Calculated properties

Mo2Ta5 (space group No. 139) was studied in GGA-PBEsol, where its volume equals 17 Å3/atom.

Within r²SCAN+SOC, a neutral Ta vacancy (Vac_Ta) in TaVCSi (space group No. 164) (32 atoms per supercell) is found to have an average DOS within approximately ±0.4 eV of the Fermi level of 0.413 states/eV per atom.